First-principles data

When the (100) surface of Pb5S4Se (C2/m) (6.2 Å film) is calculated with PW91 (remark: doubtful: it includes the strain energy of another functional's geometry), the surface energy is 0.44 J/m².

When CaSiO<sub>3</sub> (R-3c) is calculated with GGA-PBE, the density is 2.705 g/cm³, the mean distance to the nearest neighbour is 1.749 Å, the lattice constant a is 5.452 Å, the lattice constant c is 16.62 Å and the mean distance from Si to its 3 nearest neighbours is 1.590 Å. Experimentally, CaSiO3 (wollastonite (β), P-1) has a density of 2.9 g/cm³.